DFT results

* ordered SnSTe0.25Se0.75 in Pm: rev-vdW-DF2 formation energy -0.37 eV/atom